Computed values

Formula; Symmetry; Case; Functional; Remark; Result
Si4CGe3; Amm2, orthorhombic; at 3 gigapascals; v2-sregTM; -; electronic density of states near the Fermi level (within about 0.2 eV) 0.066 states/eV per atom
PbGe7 (lead germanide); R3, rhombohedral; -; r2SCAN+SOC; -; electronic density of states near the Fermi level (within about 0.2 eV) 0.228 states/eV per atom
La3Al intermetallic; Pm-3m, cubic; -; PBEsol; -; "electronic density of states near the Fermi level (within about 0.2 eV) 1.283 states/eV per atom; ⟨vF⟩ 3.358 10⁵ m/s; Hill-averaged shear modulus GH 22.81 GPa; isotropic Young's modulus in the Voigt–Reuss–Hill (VRH) scheme 58.24 GPa; elastic constant C11 64.57 GPa; elastic constant C12 32.84 GPa"
Cu2STe; P-4m2, tetragonal; +2.4% biaxial (100) strain at constant perpendicular cell length; r2SCAN-L; -; "electronic density of states near the Fermi level (within about 0.2 eV) 0.720 states/eV per atom; ⟨vF⟩ 4.125 10⁵ m/s; strain energy per atom 12.11 meV/atom; mean biaxial stress (tension positive) 3.365 GPa"
Ti2CSi; P63/mmc, hexagonal; +1.5% biaxial (0001) strain at constant perpendicular cell length; SCAN; -; "electronic density of states near the Fermi level (within about 0.2 eV) 0.386 states/eV per atom; strain energy per atom 7.377 meV/atom; mean biaxial stress (tension positive) 5.545 GPa"
MgYAu2Zn2; P-3m1; -; HSE06; -; electronic density of states near the Fermi level (within about 0.2 eV) 0.384 states/eV per atom
ZrTi2Ru3 intermetallic; P4/mmm, tetragonal; -; PBEsol; -; "electronic density of states near the Fermi level (within about 0.2 eV) 0.280 states/eV per atom; Hill-averaged shear modulus GH 98.09 GPa; isotropic Young's modulus in the Voigt–Reuss–Hill (VRH) scheme 256.1 GPa; elastic constant C11 401.6 GPa; elastic constant C12 116.2 GPa; elastic constant C13 136.1 GPa"
Hf2ZrGa3 intermetallic; Cmmm, orthorhombic; -; PBEsol; -; "electronic density of states near the Fermi level (within about 0.2 eV) 0.653 states/eV per atom; Hill-averaged shear modulus GH 59.05 GPa; isotropic Young's modulus in the Voigt–Reuss–Hill (VRH) scheme 152.5 GPa; polycrystalline Poisson's ratio ν (Hill average) 0.291; longitudinal wave speed cL in a polycrystal 4.434 km/s; transverse elastic wave velocity in the polycrystal 2.407 km/s"
HfTi2 intermetallic; P-6m2, hexagonal; -; r2SCAN; -; "electronic density of states near the Fermi level (within about 0.2 eV) 0.949 states/eV per atom; ⟨vF⟩ 2.395 10⁵ m/s; Drude plasma energy ħω_p averaged over directions 3.202 eV; basal-plane Drude plasma energy ħω_p 3.185 eV; c-axis Drude plasma frequency 3.234 eV; orientationally averaged ρλ figure of merit 14.92 10⁻¹⁶ Ω m²"
Ti2Al intermetallic; I4/mmm, tetragonal; -; revTPSS; -; "electronic density of states near the Fermi level (within about 0.2 eV) 0.617 states/eV per atom; ⟨vF⟩ 3.279 10⁵ m/s"
MgLa2 intermetallic; I4/mmm, tetragonal; -; vdW-DF3-opt2; -; "electronic density of states near the Fermi level (within about 0.2 eV) 1.230 states/eV per atom; ⟨vF⟩ 3.323 10⁵ m/s"
Mg2NbPd3 intermetallic; P4/mmm, tetragonal; ε_biax = +2% in the (100) plane; r2SCAN; -; "electronic density of states near the Fermi level (within about 0.2 eV) 0.417 states/eV per atom; mean biaxial stress (tension positive) 4.519 GPa"
La2LiZnSi2; P-6m2; on the lattice of La2CuZnSi2; OFR2; -; electronic density of states near the Fermi level (within about 0.2 eV) 0.705 states/eV per atom
TaW3N4 (tantalum tungsten nitride); Cmm2, orthorhombic; -; HSE06; -; electronic density of states near the Fermi level (within about 0.2 eV) 0.377 states/eV per atom
NiAs-type titanium monosulfide; -; [11-20], [1-100] shear strain component = +4.5%; PBEsol; -; "electronic density of states near the Fermi level (within about 0.2 eV) 0.514 states/eV per atom; ⟨vF⟩ 2.797 10⁵ m/s; strain energy per atom 5.523 meV/atom; tangential stress 3.087 GPa"
Ti2LiSb3 (titanium lithium antimonide); P-4m2, tetragonal; -; LDA (VWN); -; electronic density of states near the Fermi level (within about 0.2 eV) 0.748 states/eV per atom
SrYAl4; F-43m; +0.5% biaxial strain in the (110) plane; HSE12s+SOC; -; "electronic density of states near the Fermi level (within about 0.2 eV) 0.477 states/eV per atom; strain energy per atom 0.500 meV/atom; mean biaxial stress (tension positive) 0.750 GPa"
In2GaN2As; P3m1; -; TASK; -; electronic density of states near the Fermi level (within about 0.2 eV) 0.068 states/eV per atom
In4SbP3; Pm-3m, cubic; -; PBEsol+SOC; -; electronic density of states near the Fermi level (within about 0.2 eV) 0.562 states/eV per atom
NiCu2In4 intermetallic; R-3m, rhombohedral; at the lattice parameters of NiAu2In4; HSE06; -; electronic density of states near the Fermi level (within about 0.2 eV) 0.419 states/eV per atom
Ag2CuBiO4 (silver copper bismuth oxide); P1, triclinic; -; GAM; -; electronic density of states near the Fermi level (within about 0.2 eV) 0.590 states/eV per atom
Ta3Ni intermetallic; P4/mmm, tetragonal; -; r2SCAN; doubtful; "electronic density of states near the Fermi level (within about 0.2 eV) 0.901 states/eV per atom; ⟨vF⟩ 2.995 10⁵ m/s"
CaRhAs (calcium rhodium arsenide); P-6m2, hexagonal; -; r2SCAN; -; "electronic density of states near the Fermi level (within about 0.2 eV) 0.712 states/eV per atom; ⟨vF⟩ 4.709 10⁵ m/s; Drude plasma energy ħω_p averaged over directions 5.681 eV; basal-plane Drude plasma energy ħω_p 6.695 eV; c-axis Drude plasma frequency 2.679 eV; orientationally averaged ρλ figure of merit 10.18 10⁻¹⁶ Ω m²"
Cu2AuZn3 intermetallic; P4/mmm, tetragonal; at the lattice parameters of Pt2AuZn3; WC; -; electronic density of states near the Fermi level (within about 0.2 eV) 0.263 states/eV per atom
ScZrSnN (scandium zirconium tin nitride); P-6m2, hexagonal; -; HISS; -; electronic density of states near the Fermi level (within about 0.2 eV) 0.289 states/eV per atom
iron selenide; P63/mmc, hexagonal; -; optB86b-vdW; -; "electronic density of states near the Fermi level (within about 0.2 eV) 1.105 states/eV per atom; ⟨vF⟩ 2.760 10⁵ m/s; degree of spin polarisation around EF -40.67 %; highest spin moment of any atom 2.083 Bohr magnetons"
PtPd2 intermetallic; P-3m1, trigonal; -; SCAN; -; "electronic density of states near the Fermi level (within about 0.2 eV) 1.805 states/eV per atom; ⟨vF⟩ 3.190 10⁵ m/s"
Si2Ge3C; Imm2, orthorhombic; [010], [100] shear strain component = +0.75%; GFN1-xTB (tight binding); -; "electronic density of states near the Fermi level (within about 0.2 eV) 0.028 states/eV per atom; strain energy per atom 0.113 meV/atom; tangential stress 0.248 GPa"
PbSi3Ge4; R3m, rhombohedral; ε_biax = -1.5% in the (0001) plane; PBEsol; -; "electronic density of states near the Fermi level (within about 0.2 eV) 0.182 states/eV per atom; strain energy per atom 4.831 meV/atom; mean biaxial stress (tension positive) -2.097 GPa"
HfZr3Zn2 intermetallic; P4mm, tetragonal; at the lattice parameters of HfZr3Au2; rev-vdW-DF2; -; electronic density of states near the Fermi level (within about 0.2 eV) 1.049 states/eV per atom
Au3AgCu2 intermetallic; P4/mmm, tetragonal; at the lattice parameters of Pd3AgCu2; PBEsol; -; "electronic density of states near the Fermi level (within about 0.2 eV) 0.258 states/eV per atom; Drude plasma energy ħω_p averaged over directions 8.808 eV; basal-plane Drude plasma energy ħω_p 9.177 eV; orientationally averaged ρλ figure of merit 7.903 10⁻¹⁶ Ω m²; in-plane ρ0 × λ (⊥ c) 7.216 10⁻¹⁶ Ω m²; ρ × λ parallel to the c axis 9.761 10⁻¹⁶ Ω m²"
MgLaNi2Bi2 intermetallic; P-3m1, trigonal; -; HSE06; -; "electronic density of states near the Fermi level (within about 0.2 eV) 0.401 states/eV per atom; Hill-averaged shear modulus GH 31.44 GPa; isotropic Young's modulus in the Voigt–Reuss–Hill (VRH) scheme 83.58 GPa; elastic constant C11 138.2 GPa; elastic constant C12 75.20 GPa; elastic constant C13 51.43 GPa"